Computed values

Crystal	Symmetry	System	Method	Remark	Result
Li3As	P63/mmc	-	DFT-PBEsol	-	hole mass (harmonic mean over directions) 0.488 m_e; shear modulus (Hill average) 31.38 GPa; Young's modulus (Hill average) 73.06 GPa; elastic constant C11 91.27 GPa; elastic constant C12 19.45 GPa
antifluorite Li2Se	Fm-3m	-	GLLB-SC	-	hole mass (harmonic mean over directions) 0.668 m_e
MgO3Zn2	I4/mmm, no. 139	-0.75% uniaxial strain parallel to [001]	DFT-PBEsol	doubtful	hole mass (harmonic mean over directions) 0.822 m_e; uniaxial stress, positive in tension -1.669 GPa
YAlN2	P3m1	-	DFT-r2SCAN	-	hole mass (harmonic mean over directions) 1.981 m_e
cubic AsB	-	-2.4% biaxial strain parallel to (001)	DFT (LDA)	-	hole mass (harmonic mean over directions) 0.230 m_e
1T-S2Sn	-	-	DFT (LDA)	-	hole mass (harmonic mean over directions) 0.609 m_e
ZnSiN2	R-3m	-	PBE+D3	-	hole mass (harmonic mean over directions) 0.675 m_e
wurtzite AlN	P63mc	-0.5% biaxial strain in the (10-10) plane	GLLB-SC	-	hole mass (harmonic mean over directions) 0.729 m_e